DFT results

We ran PBEsol on HSE06 geometries on the vacancy-Sc pair (V_{O}–Sc_{Mg}) in rock-salt MgO (charge 0, spin 1/2, about C2v symmetry, nucleus: Mg with 5 O at 2.07 to 2.14 Å, 2.93 Å from the atom with the most spin, mean of 2 alike) and found that its magnesium-25 quadrupole coupling constant eQV_zz/h is -3.28 MHz and its Voronoi atomic spin population ρ is 0.088 electrons.